Computed values

1. gas-phase reaction V(nPr)4 → VH(nPr)3 + propene: PBE0-D3(BJ) (remark: not checked against measurements) reaction enthalpy at 298 K 135.3 kJ/mol, reaction entropy at 298 K and 1 bar 184 J/(mol K)
2. gas-phase reaction SiMe3(NC4H8) + NH3 → SiMe2(NH2)(NC4H8) + CH4, NC4H8: pyrrolidino: PBE0-D3(BJ) magnitude of the transition state's imaginary frequency 820 cm-1, N-H distance in the transition state (breaking bond) 1.123 Å, Si-C distance in the transition state (breaking bond) 2.460 Å, C-H distance in the transition state (forming bond) 1.616 Å, Si-N distance in the transition state (forming bond) 1.916 Å
3. ZrPdSi (Pnma), r²SCAN geometry, b < a < c setting: DFT (PBEsol) ballistic conductance per area (across the (111) plane) 0.0602 ×10¹⁵ S/m²
4. the gas-phase dissociation TiOI2 → TiOI + I: ωB97M-V//ωB97X-D3(BJ) (remark: not checked against measurements; unsure, as CCSD(T) disagrees) bond dissociation energy at 0 K 2.71 eV
5. the gas-phase dissociation BH2(PH3)⁺ → BH2⁺ + PH3: ωB97M-V//ωB97X-D3(BJ) (remark: not checked against measurements) dissociation energy at 0 K 3.01 eV
6. clean copper (111) surface, reaction C4H4N* + H2O → pyrrole + OH* at a full inhibitor layer of pyrrole (bound by pyrrole → C4H4N* + ½ H2; 4.0 per nm²), cell footprint 1.48 nm²: RPBE//r2SCAN+rVV10 (remark: r2SCAN+rVV10 missed its lab check on layers' densities and losses; other bonds change too) reaction energy (from the separated reactants to the separated products) -0.41 eV, desorption energy of the gaseous product -0.68 eV
7. dipalladium silicide (P-62m), H bound to the Si vacancy, lowest in energy of the symmetry-distinct Si sites, H–Pd coordination number 3: r2SCAN meta-GGA shortest H-Pd distance 1.77 Å, distance of H from the nearest ideal Si site (a vacated one) 1.18 Å
8. step HF* + O* → OH* + F* on the (111) facet of Mo: optB88-vdW//rev-vdW-DF2 (remark: the same calculation in rev-vdW-DF2 missed its lab check) activation barrier from the separately adsorbed reactants 0.20 eV
9. gas-phase dissociative electron attachment e⁻ + SnMeBr3 → SnMeBr2⁻ + Br: r2SCAN-D4//ωB97X-D3(BJ) (remark: not checked against measurements) thermochemical threshold energy at 0 K 0.10 eV
10. gas-phase oxidative-addition TS for MoCl4 + H2O → MoH(OH)Cl4, triplet PES: ωB97X-D3(BJ) magnitude of the imaginary frequency 206 cm-1, Cl-O distance (additional bond between the two reactants) 2.48 Å, Cl-O Mayer bond order (additional bond between the two reactants) 0.19, total Hirshfeld charge on the first reactant's atoms -0.06 e, net spin population on the first reactant's atoms 1.22
11. ZnO with the flat-layer hexagonal structure, held unbuckled, pinned to the wurtzite polymorph's (0001) surface mesh, biaxial in-plane strain of +3%: DFT-LDA (remark: not checked against measurements) energy relative to the wurtzite film 123.9 meV per formula unit
12. MgCp2 adsorbed on β-Si3N4(0001) with 6.0 OH and 6.0 NH per nm², molecularly adsorbed at 0.67 per nm²: r2SCAN+rVV10 (remark: the surface is metastable, as it has a lower form) shortest bond from adsorbate Mg to surface O 2.17 Å, largest change in Mg-C bond length on adsorption 0.192 Å, largest change in C-C bond length on adsorption -0.015 Å
13. amorphous In-Zn-O with In:Zn = 1:3, In atom (with a share of the trapped electrons; neighbours O at 2.18, 2.21, 2.24 and 2.30 Å; nearest metal Zn at 2.70 Å; 3.6 Å from the defect) at interstitial H (charge -1; as a hydroxyl; nearest metals Zn at 2.3 Å, Zn at 2.4 Å, Zn at 2.5 Å, Zn at 2.7 Å and Zn at 2.9 Å): HSE06 ΔSCF on r2SCAN geometries (remark: not checked against measurements; a learned potential made the glass; it may ionize in a larger cell; metals trap two of the electrons, and in HSE06 such forms are almost never as stable as charge +1; includes a lasting rearrangement of the glass; without the cell's charged background, about 0.2 eV higher per unit of positive charge) core-level In 3d binding-energy shift (relative to its element's mean in the defect-free film) -0.68 eV
14. F/a-Al2O3 at 7.2 F atoms nm⁻², surface O atom (bonded to 2 Al, and to Si of the adsorbate; 2.1 Å below the adsorbate-free surface's top heavy atom) beside reacted SiF4 (split into F3Si (on Al, F and O) and F (on Al)), surface coverage 0.90 nm⁻²: r2SCAN on r2SCAN+rVV10 geometries (remark: one small patch, and a learned potential made the glass; the surface is metastable, as it has a lower form; other products may be lower) Bader charge of O (ground state) -1.64 e, Bader charge of O (with the core hole, counting its charge) -0.93 e
15. Sb_Ru defect 4.3 Å beneath the Al-terminated (100) surface of RuAl: rev-vdW-DF2 height of Sb above the clean surface's top atoms -4.28 Å, displacement of Sb from the lattice site 0.02 Å, distance from Sb to the nearest Al 2.79 Å, distance from Sb to the nearest Ru 2.89 Å, Bader charge of Sb -0.58 e, largest displacement of a host atom 0.25 Å
16. AlN(0001), with NH2 on three in four of the top Al atoms and NH3 on the rest, Zr atom (bonded to 4 Cl, and to 3 N of the surface) of intact adsorbed ZrCl4, coverage 1.00 per nm²: PBEsol ΔSCF on r2SCAN+rVV10 geometries (remark: not checked against measurements; the slab has an unscreened polarization field; less sure for a transition metal in a compound) core-level Zr 3d5/2 binding-energy shift (relative to Zr bonded to 4 Cl in gaseous ZrCl4) -3.88 eV